Q: What does M05-2X give for RbZn2I5 (C2)?
A: The theoretical band gap is 6.66 eV.

Q: What does HSEsol give for Sc₃Ni₂Cd (P4/mmm)?
A: The theoretical band gap is 0.00 eV.

Q: What does HSE give for Ag₄CuAuNb₂Te₈ (I4̄m2) (at 3 GPa)?
A: The theoretical band gap is 1.60 eV.

Q: What does GGA-PBEsol give for FePd5Sb (P4/mmm) (-0.75% uniaxial strain along [110])?
A: The theoretical band gap is 0.00 eV.